formula & method & result \\
\hline
Sb substituting for Ge in plane 4 (site 3, 1 Ge and 3 Si neighbors) at the a-Ti0.50(Si,Ge)0.50/Si0.5Ge0.5 interface, sample 8 & r2SCAN (VASP, relaxed, spin orbit: False) & segregation energy E_seg from the bulk -0.459 eV; shift in the Schottky barrier for electrons -0.739 eV; V_doped − V_undoped 6.93 Å³ \\
Si/amorphous Ti0.62Si0.38 interface (sample 2) with Sb in place of Si at site 3 of layer 1 (neighboring atoms: 4 Ti and 3 Si) & r2SCAN (VASP, relaxed, force limit: 0.01, spin orbit: False) & segregation energy E_seg from the bulk -0.546 eV; shift in the Schottky barrier for electrons -0.197 eV; V_doped − V_undoped 7.49 Å³ \\
oxygen on the (111) face of lead & PET-MAD (a learned potential) & O chemisorption energy at 1/4 ML -2.39 eV; adsorption energy of oxygen on increasing the coverage from 1/4 to 1/2 ML -2.47 eV; energy of adsorption of additional oxygen from 1/2 up to 1 monolayer coverage -2.74 eV; perpendicular O–substrate stretch at θ = 1/4 ML 281 cm-1 \\
chemisorbed O on 1 ML of Al on Ir-covered Rh(111) & the mean of r2SCAN and BEEF-vdW & O chemisorption energy at 1/4 ML -4.86 eV; adsorption energy of oxygen on increasing the coverage from 1/4 to 1/2 ML -4.75 eV; energy of adsorption of additional oxygen from 1/2 up to 1 monolayer coverage -4.89 eV; change in work function at a coverage of 1/4 monolayer 0.27 eV; perpendicular O–substrate stretch at θ = 1/4 ML 483 cm-1; energy to exchange the top two layers with adsorbed oxygen 1.3 eV atom⁻¹ \\
reaction between HF, H2O and F3Si–OH & OrbMol (a learned potential, on PBE0 structures) & activation barrier -0.0080 eV; E_rxn -0.296 eV \\
substitutional B on Ge site 5 of plane 2, with 3 Ge and 1 Si nearest neighbors, in wide sample 9 of an amorphous Ti0.50(Si,Ge)0.50 contact to Si0.5Ge0.5 & a tunnelling model on r2SCAN (VASP, relaxed) & base-10 logarithm of the contact resistivity in Ω·cm² -9.26 \\
Sn in a void of the film (site 1, with 1 Ti and 8 Si as neighbours) at a contact of amorphous Ti0.50Si0.50 on Si, sample 1 & HSE06 (VASP, unrelaxed) & segregation energy E_seg from the bulk 2.57 eV; shift in the Schottky barrier for electrons -0.0447 eV \\
3-fold supercell of the Σ11(113) grain boundary in copper with sulfur replacing the host atom at the most spacious site & PET-MAD (a learned potential) & grain boundary segregation energy per defect -0.188 eV; E_GB 0.248 J/m^2; GB expansion e_GB 0.584 angstrom \\
chemisorbed O on 1 ML of Tc on Re-covered Pd(111) & r2SCAN (our DFT code, free layers: 2, k points: 12, layers: 4, spin orbit: False) & O chemisorption energy at 1/4 ML -3.86 eV; adsorption energy of oxygen on increasing the coverage from 1/4 to 1/2 ML -3.60 eV; energy of adsorption of additional oxygen from 1/2 up to 1 monolayer coverage -2.91 eV; change in work function at a coverage of 1/4 monolayer 0.27 eV; perpendicular O–substrate stretch at θ = 1/4 ML 513 cm-1 \\
chemisorbed O on 1 ML of W on Ru-covered Ir(111) & PET-MAD (a learned potential) & O chemisorption energy at 1/4 ML -5.15 eV; adsorption energy of oxygen on increasing the coverage from 1/4 to 1/2 ML -5.15 eV; energy of adsorption of additional oxygen from 1/2 up to 1 monolayer coverage -4.73 eV; perpendicular O–substrate stretch at θ = 1/4 ML 546 cm-1 \\
O on 2 ML Pt/Pd(111) under +4% strain & r2SCAN (VASP, free layers: 2, k points: 12, layers: 4, spin orbit: False) & O chemisorption energy at 1/4 ML -1.61 eV; adsorption energy of oxygen on increasing the coverage from 1/4 to 1/2 ML -1.08 eV; change in work function at a coverage of 1/4 monolayer 0.15 eV; perpendicular O–substrate stretch at θ = 1/4 ML 414 cm-1 \\
atomic oxygen on the Rh(111) surface following a 30 L O2 exposure at 600 K & kinetic Monte Carlo on the mean of r2SCAN and BEEF-vdW & θ_O 0.47 ML \\